When a missing Sb atom in Sr$_2$YSbO$_6$ [P2$_1$/c, monoclinic] is calculated with hybrid DFT (HSE06), the (3-/-) CTL above the VBM is 2.60 eV, the (3-/-) CTL below the CBM is 3.17 eV, the (5-/3-) CTL above the VBM is 2.60 eV and the (5-/3-) CTL below the CBM is 3.17 eV.